Computed values

bare Cu(111) surface, tricarbonyl(1,3-cyclohexadiene)ruthenium adsorbed on a full inhibitor layer of acetylacetone (enol) (bound by Hacac → C5H7O2* + ½ H2; 2.7 per nm²), less one molecule per cell,, A = 1.48 nm² per cell by rev-vdW-DF2//r²SCAN+rVV10 (remark: not checked against measurements; the inhibitors move aside, over an unknown barrier) → molecular ΔE_ads (negative for binding) -0.76 eV
OH-terminated amorphous HfO2 (6.7 OH nm⁻²), tetrakis(dimethylamido)hafnium adsorbed on a full inhibitor layer of 1-octanethiol (bound by OctSH + OH* → C8H17S* + H2O; 4.2 per nm²), A = 1.19 nm² per cell by optB88-vdW//r²SCAN+rVV10 (remark: not checked against measurements; one patch of a glass that a learned potential made) → molecular ΔE_ads (negative for binding) -0.90 eV
bare Mo(110) surface, triisobutylaluminium adsorbed on a full inhibitor layer of (dimethylamino)trimethylsilane (bound by SiMe3(NMe2) → SiC5H14N* + ½ H2; 2.0 per nm²), less one molecule per cell,, A = 1.54 nm² per cell by r²SCAN+rVV10 (remark: not checked against measurements) → molecular ΔE_ads (negative for binding) -2.25 eV
O-Ru(cymene)(chd·H)*-decorated amorphous Ta2O5 (4.7 OH per nm²), made by O-H* + Ru(cymene)(chd) → O-Ru(cymene)(chd·H)*, H2 adsorbed, A = 1.27 nm² per cell by ωB97M-V//r²SCAN+rVV10 (remark: not checked against measurements; one patch of a glass that a learned potential made; the slab has a lower form) → molecular ΔE_ads (negative for binding) -0.16 eV
OH-terminated amorphous SiO2 (4.1 OH nm⁻²), bis(N,N'-diisopropylacetamidinato)cobalt adsorbed, A = 1.45 nm² per cell by HSE06-D3(BJ)//r²SCAN+rVV10 (remark: not checked against measurements; one patch of a glass that a learned potential made; the slab has a lower form) → molecular ΔE_ads (negative for binding) -1.51 eV
clean (100)-oriented TiN surface, TiBr4 adsorbed on a full inhibitor layer of aniline (bound by aniline → C6H6N* + ½ H2; 4.5 per nm²), A = 1.78 nm² per cell by rev-vdW-DF2//r²SCAN+rVV10 (remark: not checked against measurements) → molecular ΔE_ads (negative for binding) -0.40 eV
amorphous WO3 with 4.1 OH/nm² (model of the native oxide on W), tetrakis(dimethylamido)molybdenum adsorbed, A = 1.46 nm² per cell by r²SCAN+rVV10 (remark: not checked against measurements; one patch of a glass that a learned potential made) → molecular ΔE_ads (negative for binding) -2.06 eV
bare W(110), bis(tert-butylimido)bis(dimethylamido)molybdenum adsorbed on a full inhibitor layer of aniline (bound by aniline → C6H6N* + ½ H2; 2.7 per nm²), 1.48 nm² cell by r²SCAN+rVV10 (remark: not checked against measurements) → molecular ΔE_ads (negative for binding) -1.08 eV
β-Si3N4(0001) covered with Cl (6.0 nm⁻²) and NH (6.0 nm⁻²), MoCl5 adsorbed, A = 1.50 nm² per cell by r²SCAN+rVV10 (remark: not checked against measurements) → molecular ΔE_ads (negative for binding) -0.38 eV
bare Ru(10-10) surface, MoO2Cl2 adsorbed on a full inhibitor layer of (dimethylamino)trimethylsilane (bound by SiMe3(NMe2) → SiC5H14N* + ½ H2; 2.2 per nm²), less one molecule per cell,, A = 0.92 nm² per cell by optB88-vdW//r²SCAN+rVV10 (remark: not checked against measurements; its electronic state is in doubt; r2SCAN+rVV10's magnetism here may be an artefact) → molecular ΔE_ads (negative for binding) -3.66 eV
bare C54-TiSi2(001), H2O adsorbed on a full inhibitor layer of pyridine (bound by pyridine → C5H4N* + H*; 3.8 per nm²), 1.57 nm² cell by optB88-vdW//r²SCAN+rVV10 (remark: r2SCAN+rVV10 missed its lab check on layers' densities and losses; the slab has a lower form) → molecular ΔE_ads (negative for binding) -0.40 eV
bare Co(0001) surface, bis(ethylcyclopentadienyl)ruthenium adsorbed on a full inhibitor layer of butylphosphonic acid (bound by BuPO3H2 → PC4H10O3* + ½ H2; 5.4 per nm²), A = 1.47 nm² per cell by rev-vdW-DF2//r²SCAN+rVV10 (remark: not checked against measurements) → molecular ΔE_ads (negative for binding) -0.44 eV
clean distorted cubic-phase TaN(100), HfCl4 adsorbed on a full inhibitor layer of ethanol (bound by EtOH → C2H5O* + ½ H2; 7.8 per nm²), less one molecule per cell,, A = 1.54 nm² per cell by rev-vdW-DF2//r²SCAN+rVV10 (remark: not checked against measurements; its electronic state is in doubt; the adsorbed precursor has a lower state, perhaps behind a barrier; the ideal slab's distortion is peculiar to this cell) → molecular ΔE_ads (negative for binding) -0.33 eV
OH-terminated amorphous Al2O3 (7.2 OH nm⁻²), WOCl4 adsorbed on a full inhibitor layer of aniline (bound by aniline + OH* → C6H6N* + H2O; 4.5 per nm²), less one molecule per cell,, A = 1.11 nm² per cell by optB88-vdW//r²SCAN+rVV10 (remark: not checked against measurements; one patch of a glass that a learned potential made; the slab has a lower form) → molecular ΔE_ads (negative for binding) -0.91 eV
wurtzite CoO(0001) with 5.7 bridging OH per nm² (a model of cobalt's native oxide), carrying the product of O-H* + Mo(NtBu)2(NMe2)2 → O-Mo(NtBu)2(NMe2)* + HNMe2, H2 adsorbed, 1.40 nm² cell by rev-vdW-DF2//r²SCAN+rVV10 (remark: not checked against measurements; the reference surface relaxed to a lower form; this method nearly closes the oxide's gap) → molecular ΔE_ads (negative for binding) -0.06 eV
hydroxylated m-ZrO2(-111) surface (4.5 bridging OH/nm²), tetrakis(dimethylamido)zirconium adsorbed on a full inhibitor layer of aniline (bound by aniline + OH* → C6H6N* + H2O; 2.3 per nm²), A = 1.33 nm² per cell by r²SCAN+rVV10 (remark: not checked against measurements) → molecular ΔE_ads (negative for binding) -0.99 eV